Calculated properties

Formula  Space group  System  Theory  Remark  Result
CoIrGe2  P21  -  SG4  doubtful: it includes the strain energy of another functional's geometry  ΔH_mix relative to CoGe (P213) and IrGe (P213) 20.36 meV per atom
LaPd6Cu6  C2/m  neutral V_Pd defect (site 2 of 3), supercell of 26 atoms  BEEF-vdW  -  DOS near E_F (about ±0.4 eV) 0.318 states/eV per atom
RbLiGeF6  P312  (11-20) face, 7.8 Å thick film  r²SCAN  -  IP 7.19 eV
Sc2AgSi2  P4/mbm  -  PBEsol+SOC  -  DOS near E_F (about ±0.4 eV) 0.492 states/eV per atom
Sc5IrNi4  P4/mmm  -  HSEsol+SOC  -  calculated VBM–CBM gap 0.00 eV
Cr2MnZnF8  C2/m  (100) surface, 3.4 Å film  r²SCAN  not the ground state; doubtful  magnetic moment 0.92 μ_B/atom
Rb2LiMnH6  P-3m1  -  HSE  -  magnetic moment 0.20 μ_B/atom
TaNbVW  -  thin film exposing the (110) face, ca. 11 Å thick, outermost niobium exchanged for hafnium  r²SCAN  -  work function 4.63 eV